{"formula": "Hf₈Co₄Sn₃Sb", "sg": "Cm", "xc": "PET-OMat-S (machine-learned potential)", "formation energy from the elements [eV atom⁻¹]": -0.40}
{"formula": "Sr₂Zn₃InGe₄", "sg": "P-4m2", "xc": "PET-OMat-S (machine-learned potential)", "formation energy from the elements [eV atom⁻¹]": -0.33}
{"formula": "Zn₂HgS₃", "sg": "P1", "xc": "rVV10", "formation energy from the elements [eV atom⁻¹]": -0.53}
{"formula": "ordered SrPtAl₁.₅Ga₀.₅Si", "sg": "C2", "xc": "PET-OMat-S (machine-learned potential)", "formation energy from the elements [eV atom⁻¹]": -0.75}